DFT results

EuIn2As2 in #194 / DFT (r2SCAN) / largest single-site spin moment (m_max) 6.838 μB
Co6PAs3 in #36 / DFT (PBE) / largest single-site spin moment (m_max) 0.600 μB
NaKNiF4 in #107, -1.2% biaxial strain in the (001) plane / PBE+U / largest single-site spin moment (m_max) 1.846 μB
Sr2MnSnO6 in #87 / DFT (PBE) / largest single-site spin moment (m_max) 2.772 μB